- Ni11Ir24Sb (Pmmm, orthorhombic), compare: mixture: BEEF-vdW formation energy in BEEF-vdW 0.035 eV per atom, spread of the formation energy over BEEF-vdW's ensemble 0.018 eV per atom, spread of the energy above the mixture of its competing phases 11 meV per atom, share of the ensemble in which it lies below the mixture of its competing phases 0.00 %
- UO2(SO4) (P21/c), compare: structure: BEEF-vdW (remark: relaxed again to a volume 12% larger than its try's) formation energy in BEEF-vdW -2.155 eV per atom, spread of the formation energy over BEEF-vdW's ensemble 0.175 eV per atom, spread of the energy above the lower structure in its try's report 6 meV per atom, share of the ensemble in which it lies below the lower structure in its try's report 0.00 % [expt.: formation enthalpy = -1845.6 kJ/mol (β, 298.15 K, solution calorimetry)]
- Zn19Zr19NbN40 (Cm, monoclinic), compare: mixture: BEEF-vdW formation energy in BEEF-vdW -0.825 eV per atom, spread of the formation energy over BEEF-vdW's ensemble 0.200 eV per atom, spread of the energy above the mixture of its competing phases 3 meV per atom, share of the ensemble in which it lies below the mixture of its competing phases 0.00 %
- Ta9In3N4 (P63/mcm, hexagonal), compare: mixture: BEEF-vdW formation energy in BEEF-vdW -0.561 eV per atom, spread of the formation energy over BEEF-vdW's ensemble 0.115 eV per atom, spread of the energy above the mixture of its competing phases 18 meV per atom, share of the ensemble in which it lies below the mixture of its competing phases 0.00 %